Computed values

SevenNet-0 (machine-learned potential) predicts that monoclinic Mg3Hg2S2Te3 [Cm] has a G_H of 12.50 GPa, a polycrystalline Young's modulus (Hill) of 33.83 GPa and a highest Γ-point phonon frequency of the simulation cell of 321.1 1/cm.
PET-OMat-S (machine-learned potential) predicts that Li3SbSe3 [R-3] has a G_H of 17.17 GPa, a polycrystalline Young's modulus (Hill) of 41.55 GPa, an elastic constant C11 of 45.85 GPa, an elastic constant C12 of 13.68 GPa, an elastic constant C13 of 13.34 GPa and an elastic constant C33 of 42.52 GPa.
SevenNet-l3i5 (machine-learned potential) gives monoclinic SnGeSi6O16 [C2/m] a G_H of 160.3 GPa, a polycrystalline Young's modulus (Hill) of 398.7 GPa, a highest Γ-point phonon frequency of the simulation cell of 890.1 1/cm and a mixing enthalpy with respect to C2/m GeSi3O8 and C2/m SnSi3O8 of 12.71 meV per atom.
PBEsol gives TaNbP2 [Pmm2] a G_H of 120.9 GPa and a polycrystalline Young's modulus (Hill) of 304.4 GPa.